With DFT-r2SCAN, we obtain for Pd2B(010) (Pnnm) a work function φ of 4.50 eV. With DFT-r2SCAN, we obtain for AgTe3(11-26) (R-3m) a work function φ of 4.84 eV. Calculations on OsSi7(41-50) (R-3) with DFT-r2SCAN yield a work function φ of 4.77 eV. Calculations on TaPdPt2(001) (I4/mmm) with DFT-r2SCAN yield a work function φ of 4.60 eV. Calculations on ScSnTe(110) (P4/nmm) with DFT-r2SCAN yield a work function φ of 4.30 eV. Calculations on Y3NiRh2(0001) (P-3m1) (spin-restricted) with DFT-r2SCAN yield a work function φ of 3.04 eV. With DFT-r2SCAN, we obtain for ErGa3(110) (Pm-3m) a work function φ of 4.25 eV. Calculations on the (121) surface of CaIrO3 (Pnma) with DFT-r2SCAN yield a work function φ of 5.07 eV. With DFT-PBEsol, we obtain for Ru2NbGe(331) (Fm-3m) a work function φ of 4.50 eV. Calculations on Mg2CoGaGe2(111) (P-4m2) (spin-restricted) with DFT-r2SCAN yield a work function φ of 4.16 eV. With r2SCAN+rVV10, we obtain for NbRhGe(012) (Pnma) a work function φ of 4.42 eV. With DFT-r2SCAN, we obtain for Ta3Mo4Re2Fe(105) (P4/mmm) a work function φ of 4.71 eV. With DFT-r2SCAN, we obtain for the (10-16) surface of MgTi4GeN4 (P63/mmc) a work function φ of 4.14 eV. Calculations on Ni4Be5Si2(01-14) (P-3m1) (spin-restricted) with DFT-PBEsol yield a work function φ of 5.12 eV. With DFT-r2SCAN, we obtain for the (10-1) surface of Mn2GeSi (P21) a work function φ of 4.82 eV. With DFT-PBEsol, we obtain for the (010) surface of Hf3RhO (Cmcm) a work function φ of 3.73 eV. Calculations on UNi3(10-10) (P6_3/mmc) with DFT-r2SCAN yield a work function φ of 4.23 eV. Calculations on YBeGe2(001) (Cmcm) with r2SCAN+rVV10 yield a work function φ of 3.89 eV. With r2SCAN+rVV10, we obtain for Ta2W3Ge2Si8(110) (I4/mmm) a work function φ of 4.32 eV. Calculations on the (010) surface of Nd4Zn12PbSnGe4 (Pmm2) with DFT-r2SCAN yield a work function φ of 3.81 eV. With DFT-r2SCAN, we obtain for CaNi2Si2(103) (I4/mmm) (spin-restricted) a work function φ of 3.84 eV. Calculations on the (221) surface of LiCdIn2 (P4/mmm) with DFT-r2SCAN yield a work function φ of 3.81 eV. Calculations on hexagonal ditantalum nitride(11-21) (P-31m) with DFT-r2SCAN yield a work function φ of 4.18 eV. With r2SCAN+D4, we obtain for the (21-31) surface of omega-Zr (P6/mmm) a work function φ of 3.35 eV. Experimentally, Zr (P63/mmc) has a work function of 3.93 eV (mean of literature values). Calculations on the (0001) surface of Ge3Se4 (R-3m) with r2SCAN+rVV10 yield a work function φ of 5.24 eV. With r2SCAN+rVV10, we obtain for the (110) surface of TmS2 (P4/nmm) a work function φ of 4.13 eV. With r2SCAN+rVV10, we obtain for Al2HfTe4(0001) (P6_3/mmc) a work function φ of 3.10 eV. With r2SCAN+rVV10, we obtain for the (043) surface of WTe5 (Cmcm) a work function φ of 4.47 eV. With DFT-r2SCAN, we obtain for MnAl12(211) (Im-3) a work function φ of 4.23 eV. Calculations on the (110) surface of RhIrP (F-43m) with DFT-r2SCAN yield a work function φ of 4.93 eV. Calculations on the (010) surface of monoclinic Co4Al13 (C2/m) (no spin) with DFT-r2SCAN yield a work function φ of 4.33 eV. With DFT-PBEsol, we obtain for ε-titanium monoxide(10-11) a work function φ of 3.52 eV. In the lab, TiO (phase not stated) shows a work function of 4.7 eV (photoemission spectroscopy).